Calculated properties

1. trigonal La<sub>2</sub>O<sub>3</sub>(0001) grown on tetragonal BaTiO<sub>3</sub>(100): r2SCAN+rVV10 interface separation energy 1.55 J/m2, shortest film–substrate distance 1.81 Å, interfacial dipole shift -0.898 eV
2. I4/mmm ZrAl3(001) on P-4m2 HgCdTe2(001) [zincblende (100)]: r2SCAN+rVV10 (remark: this method failed a lab check: work of separation) interface separation energy 1.14 J/m2
3. Fm-3m Pt(111) on P63/mmc C(0001): r2SCAN+rVV10 interface separation energy 0.594 J/m2, shortest film–substrate distance 3.33 Å, Φ(Pt) − Φ(C) 1.56 eV
4. double perovskite Ca<sub>3</sub>WO<sub>6</sub>(001) grown on orthorhombic RuSb<sub>2</sub>(010), lattice match 4: r2SCAN+rVV10 interface separation energy 0.644 J/m2, shortest film–substrate distance 2.03 Å, interfacial dipole shift -2.76 eV
5. P-3m1 SrMg2Bi2(0001) on P63/mmc AgCoO2(0001): r2SCAN+rVV10 interface separation energy 2.66 J/m2, shortest film–substrate distance 1.98 Å, interfacial dipole shift 0.138 eV
6. hexagonal AlN(10-10) grown on tetragonal SnO<sub>2</sub>(100), lattice match 2: r2SCAN+rVV10 interface separation energy 1.93 J/m2, shortest film–substrate distance 1.72 Å, interfacial dipole shift -0.677 eV
7. cubic V<sub>3</sub>Si(100) grown on hexagonal Ru(0001), lattice match 2: r2SCAN+rVV10 interface separation energy 5.30 J/m2, shortest film–substrate distance 2.44 Å, Φ(V<sub>3</sub>Si) − Φ(Ru) -0.842 eV
8. fcc Pd(110) grown on cubic La<sub>2</sub>Hf<sub>2</sub>O<sub>7</sub>(110): r2SCAN+rVV10 (remark: this method failed a lab check: work of separation) interface separation energy 1.14 J/m2